Computed values

crystal	space group	case	method	remark	result
silicon (Si)	-	Niᵢ-S_Si complex, charge +1, spin 1/2, about C1 symmetry, nucleus: Ni with 1 S at 2.22 Å and 5 Si at 2.28 to 2.57 Å, part of the defect and with the most spin	HSE	transition-metal guests' couplings missed their lab check; much of the isotropic part may be the PAW potential's error; the orbital term is left out, and may be large	isotropic component of the nickel-61 hyperfine tensor -110 MHz
monoclinic HfO₂, space group P21/c, with Sr on 3.12% and W on 3.12% of cation sites	-	stress-free, one quasi-random Hf30SrWO64 cell	HSE06 on r²SCAN+rVV10 geometries	not checked against measurements	highest occupied state relative to that of the ferroelectric Pca2_1 phase (anion alignment) -0.02 eV; E_CBM − E_CBM(polar Pca21 phase), aligned at the anions -0.14 eV
the gas-phase dissociative electron attachment e⁻ + Ga(OH)(Me-amd)2 → Ga(Me-amd)2⁻ (rearranged) + OH	-	Me-amd: N,N'-dimethylacetamidinato	PBE0-D3(BJ)//ωB97X-D3(BJ)	not checked against measurements	0 K thermochemical threshold energy 3.27 eV
a-In-Ga-O (cation ratio In:Ga = 1:1)	-	O atom (bonded to 2 In and 2 Ga at 1.89 to 2.29 Å) (the higher in coupling of 2 such), defect-free, quenched sample 8	LAK on r²SCAN geometries	such values missed their lab check; a learned potential made the glass	oxygen-17 quadrupolar coupling C_Q 2.59 MHz
parallel bilayer of WSi2N4 with its upper layer shifted 5/12 of the cell's long diagonal from AbBcBbA AbBcBbA stacking	-	under a vertical pressure of 2 GPa, sites lettered from the bottom, anions in capitals, AbBcBbA BcCaCcB is at 1/3	r²SCAN+rVV10	not checked against measurements	energy (enthalpy) relative to AbBcBbA BcCaCcB stacking 10.83 meV per unit cell; interlayer separation measured between the facing planes of atoms 2.882 Å; change in electrostatic potential from the bottom vacuum to the top vacuum 129.6 mV
polar orthorhombic (Pca2_1) HfO₂, Mg on 3.12% of cation sites, compensating O vacancies on 1.56% of O sites, uncompensated O vacancies on 1.56% of O sites	-	stress-free, one quasi-random Hf31MgO62 cell, single domain, axis 1 the long one and 3 along the polarization as counted from fluorite	DFT-LDA	not checked against measurements	33 component of the piezoelectric stress tensor e -1.44 C/m2; 31 component of the piezoelectric stress tensor e -1.03 C/m2; 32 component of the piezoelectric stress tensor e -1.25 C/m2; 15 component of the piezoelectric stress tensor e -0.13 C/m2; 24 component of the piezoelectric stress tensor e 0.73 C/m2
InGaZnO₄ in non-crystalline form	-	one Ne atom, at one cell's lowest site, centred 2.53 Å from the nearest atom of the undisturbed glass, closest contact Ne to O 2.62 Å, at rest	r²SCAN+rVV10	a learned potential made the glass	highest harmonic normal-mode frequency of the gas species with the glass network fixed 200 cm-1; ω_harm of the guest (2nd highest mode, fixed host) 130 cm-1; 3rd highest harmonic normal-mode frequency of the gas species with the glass network fixed 90 cm-1
HfSiO4	I41/amd	La on Hf's site next to interstitial H, charge -1, spin 1/2, about C1 symmetry, nucleus: Si with 4 O at 1.62 to 1.64 Å, 1.87 Å from the atom with the most spin	r²SCAN on HSE06 geometries	this charge is never the stable one	integrated spin magnetization in the atom's Voronoi volume -0.002 electrons